DFT results

At the r2SCAN+rVV10 level, the reaction SiCl4(g) → SiCl3* + Cl* (dissociative adsorption) at two neighbouring atoms of a step's edge (bare Si and bare Si) on otherwise H-covered Si(001)-2×1 with unrebonded SB steps (4.73 nm² cell) shows a ΔZPE‡ (transition state minus adsorbed state) of -0.02 eV, a zero-point vibrational contribution to the energy of the activated complex, relative to the separated reactants of -0.01 eV, a zero-point energy correction to the adsorption energy before reaction of 0.01 eV and a ZPE(product) − ZPE(separated reactants) of 0.03 eV.

According to r2SCAN+rVV10, the reaction O-SiH2I* + NH2 → O-SiHI* + NH3 (hydrogen abstraction by a radical; following O-H* + SiH2I2 → O-SiH2I* + HI; the grafted Si is bonded to one O of the surface) on OH-terminated α-cristobalite SiO<sub>2</sub>(101) with 4.9 OH nm⁻² as single silanols (calculated in a cell of 1.63 square nanometers) has a zero-point correction to the barrier height measured from the adsorbed reactants of -0.02 eV, a zero-point correction to E<sub>TS</sub> − E(separated reactants) of 0.07 eV and a ZPE correction to the reaction energy from separated reactants to separated products of 0.15 eV.

According to r2SCAN+rVV10, the reaction Si-H* + Hf(NEtMe)4 → Si-Hf(NEtMe)3* + HNEtMe (ligand exchange on a hydrogen-ended surface) on Si<sub>0.5</sub>Ge<sub>0.5</sub>(100)(2×1)-H with all dimer atoms singly H-terminated (cell cross-section 1.22 nm² parallel to the surface) (remark: one random arrangement of the alloy) has a ΔZPE‡ (transition state minus adsorbed state) of -0.03 eV, a zero-point vibrational contribution to the energy of the activated complex, relative to the separated reactants of -0.03 eV, a zero-point energy correction to the adsorption energy before reaction of 0.01 eV and a ZPE correction to the reaction energy, separated reactants → separated products of 0.13 eV.